MS-B86bl predicts that Zr3Cu4Ge2 (space group P-62m) has a heat of formation of -0.55 eV atom⁻¹.
DFT-PBEsol predicts that intermetallic SrPt3Ag2 (space group No. 191) has a phonon contribution to the basal-plane electrical resistivity at 300 K of 16.34 uOhm cm, a ρ_c (phonon-limited, 300 K) of 13.85 uOhm cm, an e-ph coupling constant of 0.266 and an electron mean free path λ (300 K) of 13.47 nm.
DFT-r2SCAN gives pyrochlore Sc2Si2O7 (space group Fd-3m) (-3% biaxial strain in the (111) plane) (remark: doubtful: two programs disagree under PBEsol) a frequency of the lowest Γ-point optical mode (negative values denote imaginary frequencies) of -62.78 cm-1.
PET-OMAD-S (machine-learned potential) predicts that W2N (tungsten nitride) (space group No. 194) (under biaxial strain of +0.8% in the (0001) plane) (remark: without LO-TO splitting) has a highest-frequency Γ mode without LO–TO splitting of 578 cm-1.
vdW-DF2 gives ordered Rb0.5Li0.5Br (space group No. 71) (under uniaxial strain of +0.75% in the [100] direction) a calculated E_g^dir of 3.865 eV.
HSE12s gives TaSi (tantalum silicide) (space group No. 109) a frequency of the lowest Γ-point optical mode (negative values denote imaginary frequencies) of 98.92 cm-1.
DFT-PBEsol gives Ba2Sb2Se5 (space group No. 14) a frequency of the lowest Γ-point optical mode (negative values denote imaginary frequencies) of -35.64 cm-1.
EAM (force field) gives intermetallic Mo4Pt3Cu (space group No. 35) (remark: without LO-TO splitting) a highest-frequency Γ mode without LO–TO splitting of 200 cm-1.
MS0 predicts that ordered Mg0.6Zn0.4Se (space group No. 166) has a calculated E_g^dir of 1.389 eV.
r²SCAN+D3(BJ) predicts that Al2Te5 (space group Cmc21) (-1% biaxial strain in the (001) plane) has a frequency of the lowest Γ-point optical mode (negative values denote imaginary frequencies) of 17.89 cm-1.
rVV10 gives InScSb2Te6 (space group No. 160) (remark: without LO-TO splitting) a highest-frequency Γ mode without LO–TO splitting of 210 cm-1.
PBEsol on HSE06 bands+SOC predicts that ordered Sc0.75Ga0.25N (space group No. 65) (remark: doubtful) has an electron mobility averaged over all directions at 300 K of 448.2 cm²/(V s), an average electron mobility μ_e parallel to the strain plane at 300 K of 624.4 cm²/(V s), an electron drift mobility at 300 K, perpendicular to the strain plane of 95.76 cm²/(V s), a μ_p at 300 K (isotropic average) of 207.0 cm²/(V s), an average μ_h in the strain plane at 300 K of 250.1 cm²/(V s) and a hole mobility perpendicular to the strained plane at 300 K of 120.8 cm²/(V s).
DFT-r2SCAN gives RuPt4 (space group I4/m) a lattice constant a of 6.180 Å, a unit-cell edge length c of 3.903 Å, a ρ of 19.64 g/cm³ and a mean NN distance of 2.738 Å.
PET-MAD-S 1.6 (machine-learned potential) gives intermetallic PtAu (space group No. 194) a V/N of 16.4 Å³ per atom.
r²SCAN+D3(BJ)-ATM gives intermetallic VZn3 (space group No. 221) a DOS near E_F (about ±0.2 eV) of 0.456 states/eV per atom and a ⟨v_F⟩ of 3.911 10⁵ m/s.
TPSS gives intermetallic Mo2Ru (space group No. 164) (remark: doubtful: it includes the strain energy of another functional's geometry) a heat of formation of 0.19 eV atom⁻¹.
N12-SX predicts that VSn (space group P6/mmm) has a calculated energy band gap of 0.00 eV.
DFT-PBEsol gives Au3Al2RhS6 (space group C2/m) a total (electronic + ionic) dielectric constant of 12.0.
HISS gives ScRuGe (scandium ruthenium germanide) (space group No. 189) a calculated energy band gap of 0.00 eV.
PET-MAD-S 1.6+D3(BJ) (machine-learned potential) gives NaSnP (sodium tin phosphide) (space group No. 186) a V/N of 24.6 Å³ per atom.
PET-OMat-S (machine-learned potential) predicts that intermetallic MgIn2Hf3Ir6 (space group No. 71) has a bulk modulus of 191 GPa.
DFT-HSE06 gives intermetallic IrGa (space group No. 62) a DOS near E_F (about ±0.4 eV) of 0.454 states/eV per atom.
DFT-HSE06 predicts that Te2SeSO8 (space group No. 8) has a largest normal-mode wavenumber at the simulation cell's Brillouin-zone center of 1003 cm-1.
DFT (LDA) predicts that RuPb (space group Pm-3m) has a ⟨v_F⟩ of 4.616 10⁵ m/s.